DFT results

## BaCa3Pd (I4mm), Au substituting for Pd, 1 in 5
r²SCAN+rVV10 results
calculated E_LUMO − E_HOMO: 0.000 eV

## trigonal Pd2In3 (P-3m1, no. 164), Pt dopant on a Pd site, sublattice concentration 1/12
SevenNet-0 (machine-learned potential) results
substitution energy: -0.01 eV

## IrPt3 (Pm-3m), Rh substituting for Ir, 1 in 8
r²SCAN results
a: 3.914 Å
mean distance between the dopant and its 12 nearest neighbours: 2.771 Å
ΔV_atom/V_atom: -0.100 %

## Hg3S2Se (Cc), (010) surface, 6.3 Å film
vdW-DF2 results
CBM depth below vacuum: 4.33 eV

## Pd8Au3, (100) thin film, approximately 8 Å thick, {510} in cubic notation
HSE06 results
DOS within ~0.2 eV of E_F: 0.688 states/eV per atom

## tetragonal Sr2Ca2Bi2S(100) surface (I4/mmm, no. 139), 10.3 Å thick film
HSE06 results
calculated minimum vertical band gap: 1.057 eV

## trigonal Ta2C (P-31m, no. 162)
LDA results
remark: doubtful: it includes the strain energy of another functional's geometry
formation enthalpy: -0.63 eV atom⁻¹
observed: Ta2C (P-3m1): formation enthalpy = -197.5 kJ/mol (298 K)

## hexagonal LaAuSn(11-20) surface (P63mc, no. 186), 9.5 Å thick film
HSE03 results
DOS within ~0.2 eV of E_F: 0.249 states/eV per atom